First-principles data

DFT (LDA) gives PdCoTi2La (space group I4mm) an average volume per atom of 18 Å3/atom.

vdW-DF3-opt1 predicts that 1T-TiSe2 (space group P-3m1) (+1.2% uniaxial strain along [1-100]) has a density of states within about 0.2 eV of the Fermi energy of 0.333 states/eV per atom, a mean Fermi speed of 3.773 10⁵ m/s, an energy relative to the unstrained structure of 0.873 meV per atom and a uniaxial tensile stress (negative in compression) of 1.245 GPa.

DFT (r2SCAN) predicts that AgCuCaBa (space group Amm2) has an enthalpy of formation of -0.1 eV per atom.

DFT-PBEsol predicts that ZnCa2O3 (space group P2_1/m) has an average electron effective mass of 0.36 m0.

DFT (r2SCAN) predicts that InAl4AsSb4 (space group R3m) (-0.75% uniaxial strain along [11-20]) (remark: without LO-TO splitting) has a highest phonon wavenumber at q = 0 (without LO–TO splitting) of 355 1/cm.

revTPSS predicts that Pt3W (space group Pm-3m) (remark: doubtful: it includes the strain energy of another functional's geometry) has an enthalpy of formation of 0.0 eV per atom.

DFT (r2SCAN) predicts that CaAl2C2 (space group P-3m1) has an average volume per atom of 13 Å3/atom.

rVV10 gives Sn2Te2S (space group C2/m) an average volume per atom of 30 Å3/atom.